Task: estimate the r2SCAN+rVV10 result for a substrate-free HfO<sub>2</sub> film 3 cation layers thick, cut parallel to the (-111) plane of the monoclinic P21/c crystal (H<sub>2</sub>O adsorbed on both faces, 4 per 44 Å² on each) (remark: not checked against measurements; some molecules are loosely bound and turn easily; sensitive to the arrangement of H; the k-mesh can miss a band edge).
Answer: electron affinity (EA) from the bulk conduction band minimum, higher-vacuum-level face 0.92 eV and electron affinity from the bulk CBM at the surface with the lower vacuum level 0.88 eV

Q: What does r2SCAN+rVV10 give for a substrate-free ZrO<sub>2</sub> film 8 cation layers thick, cut parallel to the (110) plane of the monoclinic P21/c crystal (HCl adsorbed on both faces, 3 per 39 Å² on each) (remark: not checked against measurements; sensitive to the arrangement of H; the k-mesh can miss a band edge)?
A: The electron affinity (EA) based on the bulk conduction band edge, averaged over the top and bottom surfaces is 4.69 eV.

Q: What does r2SCAN+rVV10 give for a free-standing (010) film of 10 cation layers cut from θ (C2/m) Al2O3 (indexed on a 11.8 × 2.9 × 5.6 Å cell, bare) (remark: not checked against measurements; the k-mesh can miss a band edge)?
A: The electron affinity (EA) based on the bulk conduction band edge, averaged over the top and bottom surfaces is 1.99 eV.

Q: What does HSE06 on r2SCAN+rVV10 geometries give for a freestanding (100)-oriented Hf<sub>0.5</sub>Zr<sub>0.5</sub>O<sub>2</sub> thin film 6 cation layers thick, cut from the ferroelectric orthorhombic Pca2_1 phase (polar axis along c, alternating Hf and Zr planes, 1 HF adsorbed per 26 Å² surface cell on each side) (remark: not checked against measurements; sensitive to the arrangement of H; the k-mesh can miss a band edge)?
A: The electron affinity from the bulk CBM at the positive polar surface is 3.06 eV and the electron affinity χ of the negatively poled surface, referenced to the bulk conduction band minimum is 3.28 eV.

Q: What does one-shot HSE06 on r2SCAN+rVV10 orbitals and geometries give for a free-standing (100) film of 8 cation layers cut from anatase (I41/amd) TiO2 (2×1 cell, with 7 H2O taken up on each face per 72 Å² cell) (remark: not checked against measurements; some molecules are loosely bound and turn easily; sensitive to the arrangement of H; one-shot gaps come out too wide in this compound; the k-mesh can miss a band edge)?
A: The electron affinity (EA) based on the bulk conduction band edge, averaged over the top and bottom surfaces is 3.26 eV.

Task: estimate the HSE06 on r2SCAN+rVV10 geometries result for a free-standing (01-11) film of 4 cation layers cut from hexagonal (P-3m1) La2O3 (3.9 x 3.9 x 6.1 Å reference cell for hkl, uncovered surfaces) (remark: not checked against measurements; the k-mesh can miss a band edge).
Answer: electron affinity (EA) based on the bulk conduction band edge, averaged over the top and bottom surfaces 0.39 eV

Q: What does r2SCAN+rVV10 give for a free-standing (0001) film of 6 cation layers cut from α (corundum, R-3c) Ga2O3 (indexed on a 5.0 × 5.0 × 13.4 Å cell, bare) (remark: not checked against measurements; the k-mesh can miss a band edge)?
A: The electron affinity (EA) based on the bulk conduction band edge, averaged over the top and bottom surfaces is 3.73 eV.

Task: estimate the one-shot HSE06 on r2SCAN+rVV10 orbitals and geometries result for a free-standing (110)-cut slab of CaF₂-type CeO<sub>2</sub> (Fm-3m) containing 8 cation planes (HF adsorbed on both faces, 4 per 42 Å² on each) (remark: not checked against measurements; sensitive to the arrangement of H; one-shot gaps come out too wide in this compound; the k-mesh can miss a band edge).
Answer: electron affinity (EA) based on the bulk conduction band edge, averaged over the top and bottom surfaces 3.75 eV